Crystal & Space group & Case & Theory & Surface energy σ [J/m2] \\
\hline
(010) monoclinic C4HfMo2Ti surface & C2/m & 4.7-Å-thick slab & PBE & 2.95 \\
(110) tetragonal Mg3O5Zn2 surface & I4/mmm & 6.4-Å-thick slab & PBE & 0.75 \\